Simulation summary

zinc-doped 4H-SiC (P6_3mc) containing 1.3×10²¹ cm⁻³ of substitutional Zn_C (2.78% of that sublattice), charge-neutral periodic doping, hexagonal site bonded to 4 silicon atoms, cell fixed to the undoped r2SCAN lattice, dopant site symmetry 3m, no spin-orbit interaction / LAK on r²SCAN geometries (remark: not checked against measurements; another form is close in energy, and other methods may prefer it) / VBM shift upon doping, with host-core alignment -0.158 eV / fraction of spectral weight preserved at the valence band edge 78 % / fraction of the valence band edge state on zinc 0.7 % / valence band edge spin splitting (minority minus majority) 0.033 eV / doping-induced conduction band edge shift (aligned at the host cores) 0.030 eV / spectral weight PKm(k) of the conduction band edge state 92 %
InAlP2 in the P-4m2 structure with 3.12% substitution of Al by Be (3.4×10²⁰ cm⁻³), ordered alloy phase, periodic dopants in the neutral charge state, undoped r2SCAN lattice vectors, spin-orbit effects omitted / TASK on r²SCAN geometries (remark: not checked against measurements) / VBM shift upon doping, with host-core alignment 0.054 eV / fraction of spectral weight preserved at the valence band edge 97 % / fraction of the valence band edge state on beryllium 0.3 % / doping-induced conduction band edge shift (aligned at the host cores) 0.036 eV / spectral weight PKm(k) of the conduction band edge state 100 % / fraction of the conduction band edge state on beryllium 0.2 %
hexagonal GaN (P63mc) with Al substituting for 2.78% of the Ga atoms (1.2×10²¹ cm⁻³), periodic dopants in charge state q = 0, undoped lattice parameters from r2SCAN, w/o SOC / LAK on r²SCAN geometries (remark: not checked against measurements) / VBM shift upon doping, with host-core alignment -0.020 eV / fraction of spectral weight preserved at the valence band edge 99 % / fraction of the valence band edge state on aluminum 0.2 % / doping-induced conduction band edge shift (aligned at the host cores) 0.026 eV / spectral weight PKm(k) of the conduction band edge state 100 % / fraction of the conduction band edge state on aluminum 0.5 %
GaSb (F-43m) with Be on 3.12% of the Ga sites (5.5×10²⁰ cm⁻³), periodic array of neutral dopants, at the undoped r2SCAN+rVV10 lattice, no spin-orbit coupling / TASK on r²SCAN geometries (remark: not checked against measurements) / VBM shift upon doping, with host-core alignment 0.049 eV / fraction of spectral weight preserved at the valence band edge 99 % / fraction of the valence band edge state on beryllium 0.4 % / doping-induced conduction band edge shift (aligned at the host cores) 0.093 eV / spectral weight PKm(k) of the conduction band edge state 98 % / fraction of the conduction band edge state on beryllium 0.4 %
2H-MoSe2 (P63/mmc) with O on 2.08% of the Se sites (6.7×10²⁰ cm⁻³), bulk layered crystal, periodic array of neutral dopants, at the undoped r2SCAN+rVV10 lattice, no spin-orbit coupling / HSE06 on r²SCAN+rVV10 geometries (remark: not checked against measurements) / VBM shift upon doping, with host-core alignment 0.036 eV / fraction of spectral weight preserved at the valence band edge 96 % / fraction of the valence band edge state on oxygen 1.2 % / doping-induced conduction band edge shift (aligned at the host cores) 0.035 eV / spectral weight PKm(k) of the conduction band edge state 90 % / fraction of the conduction band edge state on oxygen 0.2 %
GaP (F-43m) with S on 6.25% of the P sites (1.5×10²¹ cm⁻³), periodic array of neutral dopants, at the undoped r2SCAN lattice, no spin-orbit coupling / LAK on r²SCAN geometries (remark: not checked against measurements) / VBM shift upon doping, with host-core alignment -0.134 eV / fraction of spectral weight preserved at the valence band edge 96 % / fraction of the valence band edge state on sulfur 2.5 % / doping-induced conduction band edge shift (aligned at the host cores) -0.097 eV / spectral weight PKm(k) of the conduction band edge state 85 % / fraction of the conduction band edge state on sulfur 5.7 %
InGaZnO4 (R3m) with Pb on 11.1% of the In sites (1.4×10²¹ cm⁻³), crystal with Ga and Zn in separate layers, periodic array of neutral dopants, at the undoped r2SCAN lattice, no spin-orbit coupling / HSE06 on r²SCAN geometries (remark: not checked against measurements) / VBM shift upon doping, with host-core alignment 0.002 eV / fraction of spectral weight preserved at the valence band edge 99 % / fraction of the valence band edge state on lead 0.1 % / valence band edge spin splitting (minority minus majority) 0.013 eV
Ge (Fd-3m) with Cd on 1.56% of the Ge sites (6.8×10²⁰ cm⁻³), periodic array of neutral dopants, at the undoped r2SCAN lattice, no spin-orbit coupling, conduction band edge taken at L / HSE06 on r²SCAN geometries (remark: not checked against measurements) / VBM shift upon doping, with host-core alignment 0.326 eV / fraction of spectral weight preserved at the valence band edge 79 % / fraction of the valence band edge state on cadmium 6.2 % / doping-induced conduction band edge shift (aligned at the host cores) 0.069 eV / spectral weight PKm(k) of the conduction band edge state 93 % / fraction of the conduction band edge state on cadmium 0.4 %